First-principles data

Formula	Case	Method	Remark	Energy of the parent bulk crystal relative to the bulk monoclinic (P21/c) phase [meV per cation]
free-standing (001) slab of polar orthorhombic (Pca21) Hf₀.₅Zr₀.₅O₂ with 6 cation layers	each surface takes up 2 NH₃ per 26 Å² cell, polar direction c, Hf and Zr ordered in alternate layers, face polarities refer to the film as cut	one-shot HSE06 on r2SCAN+rVV10 orbitals and geometries	not checked against measurements	66.7
T-phase (P42/nmc) HfO₂ (101) film with 8 layers of metal ions and vacuum on both sides	4 oxygen per 45 Å² of each face exchanged for 2 fluorine apiece, indices for lattice parameters 3.6, 3.6 and 5.2 Å	r2SCAN+rVV10	not checked against measurements	127.8
free-standing (110) slab of cubic (Fm-3m) ZrO₂ with 3 cation layers	pristine surface, fixed symmetry	LDA on r2SCAN+rVV10 geometries	not checked against measurements	94.9